SiH2(NHtBu)2 adsorbed on TiN(111), with a full layer of O in the places of the next N, molecular adsorbate, areal density 0.68 nm⁻² by rev-vdW-DF2 (remark: an idealized termination; at best metastable, as a reacted form is lower in r2SCAN+rVV10; a bond of the surface opens) => shortest bond from adsorbate N to surface Ti 2.13 Å
NO adsorbed on bare anatase TiO2(101), coverage 0.86 per nm², intact by r²SCAN+rVV10 => shortest bond from adsorbate N to surface Ti 2.46 Å, largest change in N-O bond length on adsorption -0.007 Å
MeNH2 adsorbed on bare C54-TiSi2(001), molecular adsorbate, areal density 0.64 nm⁻² by r²SCAN+rVV10 (remark: the thin slab distorts; the surface is metastable, as it has a lower form) => shortest bond from adsorbate N to surface Ti 2.24 Å, largest change in C-N bond length on adsorption 0.015 Å, largest change in N-H bond length on adsorption 0.006 Å, largest change in C-H bond length on adsorption -0.005 Å
Ti(0001) with adsorbed NH3 and no other surface species or termination layer, molecular adsorbate, areal density 0.84 nm⁻² by vdW-DF2 => shortest bond from adsorbate N to surface Ti 2.27 Å